formula	symmetry	functional	N(E_F) [per eV per atom]
CaCu4Al6	P-6m2	DFT-r2SCAN	0.27
K3Mn4F12	Im-3m	r2SCAN+U	0.15